Computed values

| Formula | Space group | Theory | Result | observed |
|---|---|---|---|---|
| Rb<sub>2</sub>MgGeTe<sub>4</sub> | I-42m | r2SCAN | lattice constant a 8.907 Å; lattice constant c 7.238 Å; density 4.501 g/cm³; mean distance to the nearest neighbour 2.895 Å; shortest distance from Mg to its first shell of neighbours 2.838 Å; longest distance from Mg to its first shell of neighbours 2.838 Å | - |
| cubic SrF<sub>2</sub> | - | r2SCAN | lattice constant a 5.797 Å; density 4.284 g/cm³; mean distance to the nearest neighbour 2.510 Å; mean distance from F to its 4 nearest neighbours 2.510 Å | a = 5.782 Å (C1 (fluorite or antifluorite type)), density 4.277 g/cm³ (fluorite, 298 K, X-ray) |